Task: estimate the PBE0-D3(BJ)//ωB97X-D3(BJ) result for the gas-phase dissociative electron attachment e⁻ + ZrCl3(OSiH3) → ZrCl3⁻ + SiH3O (remark: not checked against measurements; a ground state's spin is unsure).
Answer: thermodynamic threshold energy at 0 K 4.25 eV

Q: What does r2SCAN-D4//ωB97X-D3(BJ) give for the gas-phase DEA reaction MoCl2Br2 + e⁻ → MoClBr2⁻ + Cl (remark: not checked against measurements)?
A: The thermodynamic threshold energy at 0 K is 1.23 eV.

Task: estimate the r2SCAN-D4//ωB97X-D3(BJ) result for the gas-phase ion-pair dissociation e⁻ + SiClI2 → SiI2⁺ + Cl⁻ + e⁻ (remark: not checked against measurements).
Answer: thermodynamic threshold energy at 0 K 8.09 eV

Task: estimate the PBE0-D3(BJ)//ωB97X-D3(BJ) result for the gas-phase ion-pair formation e⁻ + ZnMe(GeH3) → Zn(GeH3)⁺ + CH3⁻ + e⁻ (remark: not checked against measurements).
Answer: thermodynamic threshold energy at 0 K 9.83 eV

Task: estimate the ωB97M-V//ωB97X-D3(BJ) result for the gas-phase dissociative electron attachment e⁻ + InMe3(PMe3) → InMe2(PMe3) + CH3⁻ (remark: not checked against measurements).
Answer: thermodynamic threshold energy at 0 K 2.78 eV

Q: What does PBE0-D3(BJ)//ωB97X-D3(BJ) give for dissociative ionization of gas-phase IrO4 by electron impact to give IrO3⁺ + O + 2e⁻ (remark: not checked against measurements)?
A: The thermodynamic threshold energy at 0 K is 13.03 eV.

Q: What does PBE0-D3(BJ)//ωB97X-D3(BJ) give for the gas-phase electron-impact dissociative ionization e + Ir(SiH3)(CO)3 → Ir(CO)3⁺ + SiH3 + 2e (remark: not checked against measurements)?
A: The thermodynamic threshold energy at 0 K is 10.85 eV.

Q: What does B2GP-PLYP-D3(BJ)//ωB97X-D3(BJ) give for the gas-phase dissociative electron attachment e⁻ + AuS → Au + S⁻ (remark: not checked against measurements; includes a large, rough spin-orbit shift)?
A: The thermodynamic threshold energy at 0 K is 0.65 eV.

Task: estimate the B2GP-PLYP-D3(BJ)//ωB97X-D3(BJ) result for the dissociative attachment process e + C2H5Br → H⁻ + CH2BrCH2 in the gas phase (parent molecule: bromoethane) (remark: not checked against measurements).
Answer: thermodynamic threshold energy at 0 K 3.62 eV

Task: estimate the CCSD(T)//ωB97X-D3(BJ) result for dissociative electron ionisation of an isolated AlH2(OH) molecule giving neutral AlH(OH), H⁺ and 2 outgoing electrons (remark: not checked against measurements).
Answer: thermodynamic threshold energy at 0 K 17.20 eV

Q: What does B2GP-PLYP-D3(BJ)//ωB97X-D3(BJ) give for the gas-phase dissociative electron attachment e⁻ + Ga(NCO)3 → Ga(NCO)2 + NCO⁻ (remark: not checked against measurements)?
A: The thermodynamic threshold energy at 0 K is 0.76 eV.

Task: estimate the CCSD(T)//ωB97X-D3(BJ) result for the gas-phase dissociative ionization e⁻ + BF3(OH2) → BF2(OH2) + F⁺ + 2 e⁻ (remark: not checked against measurements).
Answer: thermodynamic threshold energy at 0 K 24.75 eV

Task: estimate the ωB97M-V//ωB97X-D3(BJ) result for the gas-phase dissociative electron attachment e⁻ + SiCl3(OCH2CF3) → SiCl2(OCH2CF3) + Cl⁻ (remark: not checked against measurements).
Answer: thermodynamic threshold energy at 0 K 1.27 eV

Q: What does CCSD(T)//ωB97X-D3(BJ) give for the electron-induced cleavage of a free BCl3(NH3) molecule into neutral BCl3, the NH3⁺ fragment ion and 2 outgoing electrons (remark: not checked against measurements)?
A: The thermodynamic threshold energy at 0 K is 11.14 eV.

Task: estimate the B2GP-PLYP-D3(BJ)//ωB97X-D3(BJ) result for the gas-phase dissociative ionization e⁻ + H3PO3 → HOPHO2 + H⁺ + 2 e⁻ (parent molecule: phosphonic acid) (remark: not checked against measurements).
Answer: thermodynamic threshold energy at 0 K 18.42 eV

Q: What does ωB97M-V//ωB97X-D3(BJ) give for dissociative electron capture by gaseous Ru(CO)2(NH3) to form the Ru(CO)(NH3)⁻ anion and neutral CO (remark: not checked against measurements)?
A: The thermodynamic threshold energy at 0 K is 1.12 eV.

Q: What does B2GP-PLYP-D3(BJ)//ωB97X-D3(BJ) give for dissociative electron ionisation of an isolated CoH2Cl molecule giving neutral CoH2, Cl⁺ and 2 outgoing electrons (remark: not checked against measurements; a ground state's spin is unsure; a species has a lower, rearranged form)?
A: The thermodynamic threshold energy at 0 K is 15.36 eV.

Q: What does ωB97M-V//ωB97X-D3(BJ) give for electron-impact polar dissociation of Ni(O2CH) gas to O2CH⁻ + Ni⁺ (remark: not checked against measurements)?
A: The thermodynamic threshold energy at 0 K is 8.22 eV.

Task: estimate the CCSD(T)//ωB97X-D3(BJ) result for the gas-phase dissociative electron attachment e⁻ + SnEt2 → SnEt + C2H5⁻ (remark: not checked against measurements).
Answer: thermodynamic threshold energy at 0 K 2.42 eV

Q: What does B2GP-PLYP-D3(BJ)//ωB97X-D3(BJ) give for the gas-phase dissociative ionization e⁻ + BMe(NH3) → B(NH3) + CH3⁺ + 2 e⁻ (remark: not checked against measurements)?
A: The thermodynamic threshold energy at 0 K is 13.42 eV.

Q: What does B2GP-PLYP-D3(BJ)//ωB97X-D3(BJ) give for the gas-phase ion-pair dissociation e⁻ + RuOF4 → RuOF3⁺ + F⁻ + e⁻ (remark: not checked against measurements)?
A: The thermodynamic threshold energy at 0 K is 10.56 eV.

Q: What does ωB97M-V//ωB97X-D3(BJ) give for the gas-phase ion-pair formation e⁻ + HfCl(OMe)2 → Hf(OMe)2⁺ + Cl⁻ + e⁻ (remark: not checked against measurements)?
A: The thermodynamic threshold energy at 0 K is 7.75 eV.

Q: What does PBE0-D3(BJ)//ωB97X-D3(BJ) give for the gas-phase dissociative ionization e⁻ + Nb(NtBu)(OH)2 → Nb(OH)2⁺ + NtBu + 2 e⁻ (remark: not checked against measurements)?
A: The thermodynamic threshold energy at 0 K is 12.09 eV.

Q: What does PBE0-D3(BJ)//ωB97X-D3(BJ) give for the gas-phase dissociative ionization e⁻ + W(CO)5(NCMe) → W(CO)4(NCMe) + CO⁺ + 2 e⁻ (NCMe: acetonitrile) (remark: not checked against measurements)?
A: The thermodynamic threshold energy at 0 K is 15.90 eV.

Q: What does ωB97M-V//ωB97X-D3(BJ) give for the gas-phase dissociative ionization e⁻ + Ir(allyl)(CO)3 → Ir(allyl)(CO)2 + CO⁺ + 2 e⁻ (remark: not checked against measurements)?
A: The thermodynamic threshold energy at 0 K is 14.97 eV.

Q: What does r2SCAN-D4//ωB97X-D3(BJ) give for the gas-phase dissociative ionization e⁻ + S(OH) → S⁺ + OH + 2 e⁻ (remark: not checked against measurements)?
A: The thermodynamic threshold energy at 0 K is 13.68 eV.

Q: What does ωB97M-V//ωB97X-D3(BJ) give for dissociative ionization of gas-phase MgCl(NCO) by electron impact to give Mg(NCO)⁺ + Cl + 2e⁻ (remark: not checked against measurements)?
A: The thermodynamic threshold energy at 0 K is 12.51 eV.

Q: What does ωB97M-V//ωB97X-D3(BJ) give for dissociative ionization of gas-phase RuF(CO)4 by electron impact to give Ru(CO)4⁺ + F + 2e⁻ (remark: not checked against measurements)?
A: The thermodynamic threshold energy at 0 K is 10.73 eV.

Task: estimate the CCSD(T)//ωB97X-D3(BJ) result for the gas-phase ion-pair dissociation e⁻ + SbF5 → SbF4⁺ + F⁻ + e⁻ (remark: not checked against measurements).
Answer: thermodynamic threshold energy at 0 K 10.80 eV

Q: What does PBE0-D3(BJ)//ωB97X-D3(BJ) give for the dissociative attachment process e + MoSF4 → F⁻ + MoSF3 in the gas phase (remark: not checked against measurements)?
A: The thermodynamic threshold energy at 0 K is 1.08 eV.

Task: estimate the ωB97M-V//ωB97X-D3(BJ) result for dissociative electron ionisation of isolated Si(NiPr2) (products: Si⁺, NiPr2, 2 e⁻) (remark: not checked against measurements).
Answer: thermodynamic threshold energy at 0 K 11.78 eV

Task: estimate the PBE0-D3(BJ)//ωB97X-D3(BJ) result for the gas-phase ion-pair formation e⁻ + MoCp2(OH)2 → MoCp2(OH)⁺ + OH⁻ + e⁻ (remark: not checked against measurements).
Answer: thermodynamic threshold energy at 0 K 6.90 eV